[r²SCAN] Hg₂Zn₂SSe₃ [Pm]: mean distance between the mercury site and the 4 closest atoms = 2.613 angstrom